{"formula": "amorphous SiO2 with 4.1 OH per nm²", "case": "reaction O-H* + Mo(cht)(CO)3 → O-Mo(CO)3(cht·H)* (Mo(cht)(CO)3 = tricarbonyl(cycloheptatriene)molybdenum), 1.45 nm² cell, gas at 10 Pa", "xc": "transition-state theory on HSE06-D3(BJ)//r2SCAN+rVV10", "remark": "r2SCAN+rVV10 missed its lab check on sticking probabilities; a lower path may exist; one patch of a glass that a learned potential made; the slab has a lower form", "Arrhenius activation energy of the reaction from the adsorbed state (250 °C) [eV]": 1.13, "log10 of the rate constant of the reaction from the adsorbed state in s⁻¹ (250 °C)": 2.9, "log10 of the reverse rate constant in s⁻¹ (250 °C)": 3.2, "log10 of the forward rate per site in s⁻¹, ignoring the reverse reaction (250 °C)": -0.9}
{"formula": "aqueous cleavage of the Si-O bond of Si(OSiH3)2F-OSiH3 (a cluster model of SiO2) by water (helped by NH4⁺)", "case": "3 further explicit waters, etchant at 1 mol/L, associative path", "xc": "r2SCAN-D4/SMD//B3LYP-D4", "remark": "this method missed its lab check", "Gibbs energy of the reactant complex relative to the separated reactants (25 °C) [kJ/mol]": 34.5, "Gibbs energy of the first transition state relative to the separated reactants (Si-O forms, 25 °C) [kJ/mol]": 56.4, "Gibbs energy of the first intermediate relative to the separated reactants (adduct, 25 °C) [kJ/mol]": 43.4, "Gibbs energy of the second intermediate relative to the separated reactants (adduct, 25 °C) [kJ/mol]": 56.7, "Gibbs energy of the third intermediate relative to the separated reactants (adduct, 25 °C) [kJ/mol]": 60.3, "Gibbs energy of the product complex relative to the separated reactants (25 °C) [kJ/mol]": 30.4}
{"formula": "low-density amorphous structure of InGaZnO₄ at 4.75 grams per cubic centimetre", "case": "O atom (bonded to 2 In and 1 Ga; 3.50 Å from the defect) at an O vacancy holding one H (charge +1; as H on metal; the missing O was bonded to 3 In; nearest metals In at 1.9 Å, In at 2.1 Å, In at 2.1 Å, Zn at 3.2 Å and Zn at 3.4 Å)", "xc": "LAK on r2SCAN geometries", "remark": "such values missed their lab check; a learned potential made the glass", "quadrupole coupling C_Q of ¹⁷O [MHz]": 3.00}
{"formula": "aqueous Si-Ge scission with F⁻ as the etching species (SiH₂(GeH₃)-GeH₃ cluster for SiGe)", "case": "3 further explicit waters, etchant at 1 mol/L, associative path", "xc": "ωB97M-V/SMD//B3LYP-D4", "remark": "this method missed its lab check; ωB97M-V's barriers for Ge and SiGe are far above those from measured etch rates", "gas-phase electronic part of the Gibbs energy barrier at 25 °C [kJ/mol]": -51.7, "continuum solvation part of the Gibbs energy barrier at 25 °C [kJ/mol]": 77.4, "zero-point part of the Gibbs energy barrier at 25 °C [kJ/mol]": -4.6, "thermal enthalpy part of the Gibbs energy barrier at 25 °C [kJ/mol]": -1.3, "entropic (-TΔS) part of the Gibbs energy barrier at 25 °C [kJ/mol]": 57.8}
{"formula": "monoclinic ZrO₂(1̄11) hydroxylated to 4.5 bridged OH groups/nm²", "case": "C atom (in C5H9O2; bonded to 2 O and C) of reacted tBuCOOH (split into C5H9O2 (on Zr) and H (on O)), coverage 0.75 per nm²", "xc": "r2SCAN on r2SCAN+rVV10 geometries", "remark": "other products may be lower; less sure, as electrons probably drifted into a level that the hole pulls down", "Bader charge of C (with the core hole, counting its charge) [e]": 0.48, "adsorbate's gain of Bader electrons with the core hole (which overstates the charge transfer)": 0.23}
{"formula": "AlN", "sg": "P6₃mc, #186", "case": "wurtzite structure, under a constant hydrostatic pressure of 4 GPa, in tension along [0001], other stresses relaxed, stress and strain counted from the hydrostatic state", "xc": "RPBE", "true tensile stress (at 15% tensile strain) [GPa]": 40.3, "true tensile stress (at 16.2% tensile strain) [GPa]": 40.5, "true tensile stress (at 17.5% tensile strain) [GPa]": 40.2, "true tensile stress (at 20% tensile strain) [GPa]": 36.3}
{"formula": "a-Al₂O₃ with an OH site density of 7.2 sites/nm²", "case": "reaction Ru(tmm)(CO)3 → Ru(tmm)(CO)2* + CO (Ru(tmm)(CO)3 = tricarbonyl(trimethylenemethane)ruthenium) at a full inhibitor layer of (dimethylamino)trimethylsilane (bound by SiMe3(NMe2) + H* → SiC3H9* + C2H7N; 2.7 per nm²), 1.11 nm² cell, gas at 10 Pa", "xc": "transition-state theory on ωB97M-V//r2SCAN+rVV10", "remark": "not checked against measurements; a higher saddle may lie on the way; from a constrained structure, not a true saddle; one patch of a glass that a learned potential made; the slab has a lower form; with estimated vibrations", "log10 of the net rate per site in s⁻¹, ignoring competing reactions (150 °C)": -26.3, "log10 of the net rate per site in s⁻¹, ignoring competing reactions (250 °C)": -21.3, "log10 of the net rate per site in s⁻¹, ignoring competing reactions (350 °C)": -17.9}
{"formula": "gaseous Co(CO)3", "case": "name: tricarbonylcobalt", "xc": "ωB97M-V//ωB97X-D3(BJ)", "change in the cation's energy on relaxing from the neutral's geometry [eV]": -0.80, "change in the anion's energy on relaxing from the neutral's geometry [eV]": -0.33}